Simulation summary

formula	case	method	R(H-C) in the transition-state geometry, new bond [angstrom]	R(In-O) in the transition-state geometry, new bond [angstrom]	transition-state interatomic distance of the O–H bond broken in the reaction [angstrom]	transition-state interatomic distance of the In–C bond broken in the reaction [angstrom]	minimum possible magnitude of the imaginary frequency at the saddle point [cm⁻¹]
α-quartz SiO2(10-10) with 7.6 vicinal silanols per nm²	reaction O-H* + InMe3 → O-InMe2* + CH4 (first ligand exchange), 1.31 nm² cell	r²SCAN+rVV10	1.42	3.18	1.22	2.38	1023